Computed values

[r2SCAN + one-dimensional multiphonon theory with HSE06 coupling] monoclinic hafnia, cobalt dopant on a hafnium site, net spin 2 μB at charge +1 and 3 μB at charge 0, in a metastable form at charge 0 (remark: the same atoms are lower as another defect; the spin is unsure; a lower electronic state was found; the carrier changes its orbital on the way; the host also self-traps holes; from an extrapolated curve; such values missed their lab check badly, and real capture can be far faster): direct multiphonon capture cross-section at 300 K (hole capture at charge 0) = 1.7e-16 cm²